First-principles data

interstitial C near the interface of SiO2 on 4H-SiC(11-20), 0.9 Å into the amorphous SiO2 from interface 1, bonded to 1 C + 1 O at charge +2, bonded to 1 O at charge -2 | HSE06 (remark: one site in one model) | spin-only total magnetic moment of the supercell, charge state +2: 0.00 μ_B | C–O bond length, the shortest bond of the C atom, in charge state +2: 1.141 angstrom | IAO charge of the C atom, charge state +2: 0.54 e
interstitial H near the Si4O5N2/Si(001) interface, 0.1 Å into the Si from interface 1, bonded to 1 N at charge +1, bonded to 1 Si at charge -1 | HSE06 (remark: one site in one model) | spin-only total magnetic moment of the supercell, charge state +1: 0.00 μ_B | H–N bond length, the shortest bond of the H atom, in charge state +1: 1.034 angstrom | IAO charge of the H atom, charge state +1: 0.33 e
interstitial H near the interface of HfO2/SiO2 on Si0.5Ge0.5(001) strained to Si, 3.0 Å into the amorphous SiO2 from interface 2, the first interface of SiO2 with HfO2, bonded to 1 O at charge +1, bonded to 1 Si at charge -1 | HSE06 (remark: one site in one model) | spin-only total magnetic moment of the supercell, charge state +1: 0.00 μ_B | H–O bond length, the shortest bond of the H atom, in charge state +1: 0.973 angstrom | IAO charge of the H atom, charge state +1: 0.45 e
a Si vacancy with added 3 H near the interface of SiO2 on Si(001) (model 3), 3.4 Å into the Si from interface 1 | HSE06 (remark: one site in one model) | spin-only total magnetic moment of the supercell, charge state +1: 0.00 μ_B
O-deficient site (V_O) with added S close to the a-SiO2/a-InGaZnO4 interface, 0.8 Å into the amorphous InGaZnO4 from interface 1 | HSE06 (remark: one site in one model) | spin-only total magnetic moment of the supercell, charge state +4: 0.00 μ_B | S–O bond length, the shortest bond of the S atom, in charge state +4: 1.558 angstrom | IAO charge of the S atom, charge state +4: 0.89 e
oxygen interstitial embedded in the layer of an unsupported 2H-WSe2 monolayer | HSE06 (remark: such sites, shapes and spins missed their lab check) | N_↑ − N_↓ (q = 0): 0.0 μ_B | shortest O–W interatomic distance at charge 0: 1.98 angstrom | Bader partial charge on the O atom, cell charge 0: -1.23 e | N_↑ − N_↓ (q = -1): 1 μ_B | shortest O–W interatomic distance at charge -1: 2.00 angstrom | Bader partial charge on the O atom, cell charge -1: -1.22 e
near-interface Si dangling bond with three C back-bonds at Al2O3/4H-SiC(0001), 0.9 Å into the 4H-SiC from interface 1, the Si face, (0001), of 4H-SiC against Al2O3 | HSE06 (remark: one site in one model) | spin-only total magnetic moment of the supercell, charge state -1: 0.00 μ_B | Si–C bond length, the shortest bond of the Si atom, in charge state -1: 1.962 angstrom | IAO charge of the Si atom, charge state -1: 0.40 e
single O vacancy near where Al2O3 meets the As-terminated (001) face of In0.5Ga0.5As, 5.2 Å into the amorphous Al2O3 from interface 1, the upper As-terminated (001) face of In0.5Ga0.5As against Al2O3, at a site bonded to 3 Al | HSE06 (remark: one site in one model) | spin-only total magnetic moment of the supercell, charge state 0: 0.00 μ_B | shortest Al-Al distance across the vacancy in charge state 0: 2.77 angstrom
Ti_P in single-layer phosphorene without substrate | HSE06 (remark: such sites, shapes and spins missed their lab check) | N_↑ − N_↓ (q = -1): 0.0 μ_B | shortest Ti–P interatomic distance at charge -1: 2.36 angstrom | Bader partial charge on the Ti atom, cell charge -1: 1.43 e
Br substitutional at the S site of freestanding single-layer GaS | HSE06 (remark: such sites, shapes and spins missed their lab check) | N_↑ − N_↓ (q = +1): 0.0 μ_B | shortest Br–Ga interatomic distance at charge +1: 2.61 angstrom | Bader partial charge on the Br atom, cell charge +1: -0.52 e | N_↑ − N_↓ (q = 0): 1 μ_B | shortest Br–Ga interatomic distance at charge 0: 2.51 angstrom | Bader partial charge on the Br atom, cell charge 0: -0.53 e
one P atom on free-standing monolayer h-BN with a single N vacancy, the relaxed defect's two sides differ, and one is called the upper, at the transition state for passing through | r2SCAN+rVV10 | net magnetic moment: 0.00 μ_B
a regular Si-Si bond near the interface of SiO2 on Si0.75Ge0.25(001) strained to Si, 1.6 Å into the Si0.75Ge0.25 from interface 1, at a site bonded to 1 O + 3 Si | HSE06 (remark: one site in one model) | spin-only total magnetic moment of the supercell, charge state +2: 0.00 μ_B | shortest Si-Si distance across the vacancy in charge state +2: 3.20 angstrom
Cl on S's site in free-standing monolayer MoSSe (Janus 2H) | HSE06 (remark: such sites, shapes and spins missed their lab check) | N_↑ − N_↓ (q = +1): 0.0 μ_B | shortest Cl–Mo interatomic distance at charge +1: 2.47 angstrom | Bader partial charge on the Cl atom, cell charge +1: -0.52 e | N_↑ − N_↓ (q = 0): 1 μ_B | shortest Cl–Mo interatomic distance at charge 0: 2.47 angstrom | Bader partial charge on the Cl atom, cell charge 0: -0.54 e
Ge_3≡Ge• + Cl near the HfO2/Ge(001) interface, 0.6 Å into the Ge from interface 2, the lower (001) face of Ge against HfO2 | HSE06 (remark: one site in one model; the passivant also bonds to other atoms) | spin-only total magnetic moment of the supercell, charge state 0: 0.00 μ_B | Cl–Ge bond length, the shortest bond of the Cl atom, in charge state 0: 2.216 angstrom | IAO charge of the Cl atom, charge state 0: -0.22 e
interstitial H near the monoclinic HfO2(001)/amorphous SiO2 interface, 0.5 Å into the amorphous SiO2 from interface 1, bonded to 1 O at charge +1, bonded to 2 Hf at charge -1 | HSE06 (remark: one site in one model) | spin-only total magnetic moment of the supercell, charge state +1: 0.00 μ_B | H–O bond length, the shortest bond of the H atom, in charge state +1: 0.964 angstrom | IAO charge of the H atom, charge state +1: 0.41 e
a Si dangling bond (backed by two Ge and one Si) with Sb in place of the Si near the interface of HfO2/SiO2 on Si0.75Ge0.25(001) strained to Si, 0.6 Å into the Si0.75Ge0.25 from interface 4, the lower (001) face of Si0.75Ge0.25 against SiO2 | HSE06 (remark: one site in one model) | spin-only total magnetic moment of the supercell, charge state 0: 0.00 μ_B | Sb–Ge bond length, the shortest bond of the Sb atom, in charge state 0: 2.593 angstrom | IAO charge of the Sb atom, charge state 0: 0.07 e
an O vacancy with added F near the interface of amorphous Al2O3 on amorphous InGaZn4O7, 0.2 Å into the amorphous InGaZn4O7 from interface 2 | HSE06 (remark: one site in one model) | spin-only total magnetic moment of the supercell, charge state +1: 0.00 μ_B | F–In bond length, the shortest bond of the F atom, in charge state +1: 2.102 angstrom | IAO charge of the F atom, charge state +1: -0.54 e
near-interface H_i at the GaN(0001)/pseudomorphic Al0.25Ga0.75N interface, 2.5 Å into the Al0.25Ga0.75N from interface 1, the Ga face, (0001), of GaN against Al0.25Ga0.75N, bonded to 1 N at charge +1, bonded to 3 Ga at charge -1 | HSE06 (remark: one site in one model) | spin-only total magnetic moment of the supercell, charge state +1: 0.00 μ_B | H–N bond length, the shortest bond of the H atom, in charge state +1: 1.006 angstrom | IAO charge of the H atom, charge state +1: 0.25 e
one N atom + pristine monolayer graphene (free-standing), where it lands | HSE06-D3(BJ) on r2SCAN+rVV10 geometries | net magnetic moment: 1 μ_B
interstitial H near the interface of amorphous HfO2 on amorphous InGaZnO4, 0.3 Å into the amorphous HfO2 from interface 1, bonded to 1 O at charge +1, bonded to 1 In + 1 Zn at charge -1 | HSE06 (remark: one site in one model) | spin-only total magnetic moment of the supercell, charge state 0: 1 μ_B | H–Hf bond length, the shortest bond of the H atom, in charge state 0: 2.159 angstrom | IAO charge of the H atom, charge state 0: 0.03 e | Hirshfeld spin on the main spin-bearing atom, H, q = 0: 0.40 μ_B
Si vacancy defect near the (001) Si/HfO2 interface, 8.5 Å into the Si from interface 1, the upper (001) face of Si against HfO2, at a site bonded to 4 Si | HSE06 (remark: one site in one model) | spin-only total magnetic moment of the supercell, charge state +1: 1 μ_B | shortest Si-Si distance across the vacancy in charge state +1: 3.05 angstrom | Hirshfeld spin on the main spin-bearing atom, Si, q = +1: 0.47 μ_B
near-interface oxygen vacancy in a-ZrO2/a-Al2O3, 0.5 Å into the amorphous Al2O3 from interface 2, at a site bonded to 2 Al + 1 Zr | HSE06 (remark: one site in one model) | spin-only total magnetic moment of the supercell, charge state +1: 1 μ_B | min. Al-Zr distance across vacancy (charge state +1): 3.20 angstrom | Hirshfeld spin on the main spin-bearing atom, Zr, q = +1: 0.38 μ_B
near-interface oxygen vacancy in a-HfO2/a-InGa3Zn2O8, 4.1 Å into the amorphous InGa3Zn2O8 from interface 1, at a site bonded to 1 Ga + 2 In | HSE06 (remark: one site in one model) | spin-only total magnetic moment of the supercell, charge state +2: 0.00 μ_B | min. Ga-In distance across vacancy (charge state +2): 3.80 angstrom
O-deficient site (V_O) with added H close to the a-Al2O3/a-InGaZnO4 interface, 0.2 Å into the amorphous InGaZnO4 from interface 1 | HSE06 (remark: one site in one model; the passivant doesn't stay bonded at the defect; its depth differs with its charge) | spin-only total magnetic moment of the supercell, charge state +3: 0.00 μ_B | H–O bond length, the shortest bond of the H atom, in charge state +3: 0.965 angstrom | IAO charge of the H atom, charge state +3: 0.37 e